- PtCu$_6$Ga (space group Fm$\bar{3}$m, cubic): DFT (r2SCAN) shear modulus 49 GPa, Young's modulus 134 GPa
- ZnGa$_3$TiN$_5$ (space group P1, triclinic): r²SCANh volume 11.5 Å³/atom